DFT results

Calculations on a vertical SbI3/In2Se3-oct heterostructure of monolayers with r2SCAN+rVV10 yield an interface binding energy of 11.0 meV/Å^2, a vdW gap width of 3.59 Å and a dipole-induced potential step at the interface of -0.115 eV.
Calculations on Fm-3m ZrC(100) on Pm-3m CoGa(110) with r2SCAN+rVV10 yield a work of separation (WoS) of 2.24 J/m2, a minimum atom–atom distance between film and substrate of 1.97 Å and a contact potential of -0.839 eV.
Calculations on I4/mmm CaO2(001) on P63/mmc BN(0001) with r2SCAN+rVV10 yield a work of separation (WoS) of 0.372 J/m2, a minimum atom–atom distance between film and substrate of 2.90 Å and an interfacial dipole shift of 0.0106 eV.
Calculations on Fm-3m TaC(100) on P-3m1 HfSe2(0001) with r2SCAN+rVV10 with HSE06 band edges (remark: this method failed a lab check: a barrier's change between two metals on one substrate) yield an n-type Schottky barrier height of 0.168 eV and a p-type Schottky barrier height of 0.831 eV.